{"formula": "Y2PdGe(010)", "sg": "#38", "case": "3.9 Å slab", "xc": "r2SCAN", "E_vac − E_VBM [eV]": 2.15}
{"formula": "HfPdNiAl", "sg": "#164", "case": "neutral Pd on the Hf site, supercell of 32 atoms", "xc": "r2SCAN", "average displacement of first-nearest-neighbor atoms away from the defect site [Å]": -0.025, "largest atomic shift in the host crystal [Å]": 0.105}
{"formula": "HNiOCl(11-20)", "sg": "#186", "case": "5.0 Å slab", "xc": "HISS", "E_vac − E_VBM [eV]": 8.22}
{"formula": "Nb2Rh3Ni3", "sg": "#47", "case": "neutral Rh on the Ni site (next to 4 Nb, 2 Ni and 6 Rh), supercell of 32 atoms", "xc": "r2SCAN", "average DOS within approximately ±0.4 eV of the Fermi level [states/eV per atom]": 0.618}
{"formula": "demicheleite-(Cl) (bismuth sulfide chloride)", "case": "neutral vacancy on the Bi sublattice, supercell of 24 atoms", "xc": "rev-vdW-DF2", "average displacement of first-nearest-neighbor atoms away from the defect site [Å]": -0.514, "largest atomic shift in the host crystal [Å]": 2.264}
{"formula": "In4BiTe3", "sg": "#139", "case": "P incorporated on the Te sublattice (site 1 of 2), 1/12 substitution", "xc": "HISS", "average DOS within approximately ±0.4 eV of the Fermi level [states/eV per atom]": 0.274}
{"formula": "MgCu2SiSSe3", "sg": "Cm", "case": "(010) surface, 4.0 Å film", "xc": "HSE06", "E_vac − E_VBM [eV]": 6.17}
{"formula": "Cu2ZnSiS2Te2", "sg": "#42", "case": "Bi incorporated on the Te sublattice, 1/8 substitution", "xc": "r2SCAN", "substitutional energy [eV]": 1.35}
{"formula": "Co7Al12", "sg": "#2", "case": "Ga incorporated on the Al sublattice (site 4 of 6), 1/24 substitution", "xc": "PET-OMat-S (machine-learned potential)", "substitutional energy [eV]": 0.31}
{"formula": "ZrAuCuNi3", "sg": "#160", "xc": "EAM (force field)", "average volume per atom [A^3/atom]": 13.4}
{"formula": "CsSnS3", "case": "(110) film, about 7 Å thick, with Te for the outermost S", "xc": "PBEsol", "E_vac − E_VBM [eV]": 4.96}
{"formula": "InSbSe3", "case": "Pb substituting for In in a sheet, 25% Pb", "xc": "LDA", "remark": "doubtful: the moment doesn't fit the electron count, so bands are partly filled on this k-mesh", "total magnetization of the cell [Bohr magnetons]": 0.735, "maximum atom-resolved spin moment [Bohr magnetons]": 0.112}
{"formula": "Sr2Cu", "sg": "#12", "xc": "PBEsol", "average DOS within approximately ±0.2 eV of the Fermi level [states/eV per atom]": 0.752, "G_H [GPa]": 10.23, "VRH-averaged elastic modulus E [GPa]": 25.57, "Poisson's ratio ν_H in the Hill approximation": 0.250, "polycrystalline P-wave velocity [km/s]": 2.896, "transverse elastic wave velocity in the polycrystal [km/s]": 1.672}
{"formula": "ordered HgS0.75Te0.25", "sg": "#31", "xc": "r2SCAN", "average volume per atom [A^3/atom]": 28.3}
{"formula": "Sn2InSbSe5", "sg": "#36", "xc": "LDA", "harmonic average of the effective mass of holes over crystal directions [m₀]": 0.403}
{"formula": "AuInSn", "sg": "#131", "xc": "PET-OMAD-S (machine-learned potential)", "bulk modulus K [GPa]": 66}
{"formula": "Ta2V3Co", "sg": "#166", "case": "neutral Co on the vanadium site, supercell of 24 atoms", "xc": "r2SCAN", "average displacement of first-nearest-neighbor atoms away from the defect site [Å]": -0.033, "largest atomic shift in the host crystal [Å]": 0.065}
{"formula": "SrCa2N2", "sg": "#164", "case": "As incorporated on the N sublattice, 1/12 substitution", "xc": "evGW0@PBEsol", "calculated widest DOS gap near the Fermi level E_F [eV]": 2.299, "calculated gap between the highest occupied and lowest unoccupied levels [eV]": 2.299}
{"formula": "La2Pd2Au3(001)", "sg": "#12", "case": "6.7 Å slab", "xc": "HSEsol", "E_vac − E_F [eV]": 4.61}
{"formula": "IrRh", "sg": "Pmmn", "case": "neutral Rh vacancy, 32-atom cell, Ir-rich", "xc": "PBEsol", "defect formation energy [eV]": 1.94}
{"formula": "Sc8C3Se3O", "sg": "#166", "case": "neutral N at an interstitial site, supercell of 30 atoms", "xc": "PBEsol", "average DOS within approximately ±0.4 eV of the Fermi level [states/eV per atom]": 0.296}
{"formula": "Pt5Al", "sg": "#65", "xc": "HSE06", "average DOS within approximately ±0.2 eV of the Fermi level [states/eV per atom]": 0.582}
{"formula": "MgYSc4", "sg": "#123", "case": "Hf incorporated on the Y sublattice, 1/4 substitution", "xc": "r2SCAN+SOC", "average DOS within approximately ±0.4 eV of the Fermi level [states/eV per atom]": 1.461}
{"formula": "BaIn4Sb2(010)", "sg": "#12", "case": "12.7 Å slab", "xc": "r2SCAN", "remark": "doubtful: it includes the strain energy of another functional's geometry", "surface energy [J/m^2]": 0.37}
{"formula": "Hf6CuGa2", "sg": "#189", "xc": "r2SCAN+SOC", "average DOS within approximately ±0.4 eV of the Fermi level [states/eV per atom]": 0.820}
{"formula": "YCuIn", "sg": "#157", "xc": "AM05", "average DOS within approximately ±0.4 eV of the Fermi level [states/eV per atom]": 0.500}
{"formula": "Cs2KRhCl6(110)", "sg": "#225", "case": "14.9 Å slab", "xc": "r2SCAN", "surface energy [J/m^2]": 0.23}
{"formula": "Ti6In2N", "case": "(111) film, about 10 Å thick (on the ordered crystal's own axes), with Fe for the outermost In", "xc": "LDA", "magnetic moment [μB/atom]": 0.10}
{"formula": "Sc4AgAl3", "sg": "#47", "case": "neutral vacancy on the Al sublattice (site 1 of 2), supercell of 32 atoms", "xc": "r2SCAN+SOC", "average DOS within approximately ±0.4 eV of the Fermi level [states/eV per atom]": 0.681}
{"formula": "In2AlAs3", "sg": "C2", "case": "(100) surface, 18.9 Å film", "xc": "SOGGA", "calculated band gap E_g [eV]": 0.75}
{"formula": "K2PdS2", "sg": "Cmc21", "case": "(010) surface, 22.9 Å film", "xc": "HSE06", "calculated band gap E_g [eV]": 1.32}
{"formula": "GaAl4P2Sb3", "sg": "Cm", "case": "(010) surface, 6.2 Å film", "xc": "HSE03", "remark": "doubtful: it includes the strain energy of another functional's geometry", "surface energy [J/m^2]": 0.69}